| Compound | Space group | Functional | ΔEf [eV atom⁻¹] |
|---|---|---|---|
| Rh5Ga2As | #55 | DFT (r2SCAN) | -0.5 |